Sr19Ga9N9 [C2/m] / r2SCAN+rVV10 (remark: the magnetic order is undecided) / net spin moment: 0.01 μ_B/atom
Mn3Al5 [P4/mmm] / DFT-r2SCAN / bulk modulus B0: 111 GPa
hexagonal C40 TiSi2 / DFT-r2SCAN / E_f: -0.51 eV per atom; vs experiment: TiSi2 (orthorhombic, Fddd): formation enthalpy -42.9 kcal/mol
NaMgSb [P4/nmm] / DFT-r2SCAN / E_f: -0.66 eV per atom
(0001)-oriented Sr5Nb4O15 surface [P-3c1] / HSE06, as a correction to r2SCAN+rVV10 / HSE06 ionization potential: 6.39 eV / E_vac − EC (HSE06): 1.99 eV
Sc3Zr2N4 [R-3m] / DFT-r2SCAN / E_f: -1.87 eV per atom
Ag2GeS3 [Cmc21] / DFT-HSE06 / E_f: -0.31 eV per atom; vs experiment: formation enthalpy -198 kJ/mol (298 K, EMF)
(201)-oriented V3W4Mo4 surface [C2/m] / DFT-r2SCAN / surface formation energy: 3.52 J m⁻²
Sc4AsS3 [I4/mmm] / DFT-r2SCAN / modulus of elasticity in shear: 62 GPa / E-modulus: 154 GPa
ZnBe3Te4 [P-43m] / G₀W₀@r2SCAN (with r2SCAN's spin-orbit coupling added) / computed G0W0+SOC direct band gap: 2.87 eV / computed minimum direct gap minus fundamental gap from G0W0 with spin-orbit coupling: 0.00 eV
9R-BaMnO3 [R-3m] / DFT-r2SCAN / largest atom-resolved magnetic moment: 2.43 Bohr magnetons / μ0M: 0.00 T / min(E_non-FM) − EFM: -98 meV per magnetic atom; vs experiment: BaMnO3 (hexagonal, P63/mmc): ordered moment 3 μB (for Mn, 1.8 K)
(01-12)-oriented Mn4Co3 surface [R-3] / DFT-r2SCAN / vacuum work function: 4.05 eV
gamma-LiAlO2 / DFT-r2SCAN / crystallographic density Dx: 2.63 g/cm3 / energy relative to competing phases: 11 meV/atom / cohesive energy Ec: 5.67 eV per atom; vs experiment: density 2.55 g/cm³ (γ)
Sc2MgHf [P4/mmm] / DFT-r2SCAN / atomic volume: 23.4 A^3/atom
TiSb [Fm-3m] / DFT-r2SCAN / bulk modulus B0: 86 GPa
Y3Au4Ga4 [Immm] / DFT-r2SCAN / net spin moment: 0.00 μ_B/atom
Bi15Mg32CrO72 [P3] / DFT-r2SCAN / crystallographic density Dx: 6.22 g/cm3 / energy relative to competing phases: 17 meV/atom / cohesive energy Ec: 4.53 eV per atom
HgCd3Se4 [P-43m] / DFT-HSE06 / net spin moment: 0.00 μ_B/atom
Mg3MoO6 [R-3] / DFT-r2SCAN / E_f: -2.62 eV per atom
Al26BP27 [F-43m] / B3LYP / crystallographic density Dx: 2.31 g/cm3 / energy relative to competing phases: 30 meV/atom
CaTiGeO5 [P21/c] / DFT-HSE06 / atomic volume: 12.2 A^3/atom
MnNi6As [Fm-3m] / DFT-r2SCAN / bulk modulus B0: 189 GPa
Hg5Ga2Se8 [I-4m2] / DFT-HSE06 / computed direct gap Eg^dir: 0.93 eV / computed band-gap energy (incl. SOC): 0.80 eV
TiAuAl [P63/mmc] / DFT-r2SCAN / surface energy γ of the lowest-energy face in its most stable termination: 1.10 J m⁻² / Φ (lowest-energy face, lowest-energy termination): 4.53 eV